Simulation summary

| crystal | symmetry | theory | splitting between the top valence band and the next same-spin band [eV] |
|---|---|---|---|
| La4MnOSe6 | P63mc | r²SCAN | 0.00 |